DFT results

We ran LDA (VWN) on Ge substituting for Al (next to 2 Ag, 6 Al and 4 Cu) in AgCuAl2 (P2/m) (under +2.4% of biaxial strain in the (001) plane (on the ordered crystal's own axes), 25% Ge) and found that its mean density of states in a window of roughly ±0.4 eV centred on E_F is 0.343 states/eV per atom. When Ag5PdSn2 (Pmm2) is calculated with LDA, the mean density of states in a window of roughly ±0.4 eV centred on E_F is 0.309 states/eV per atom.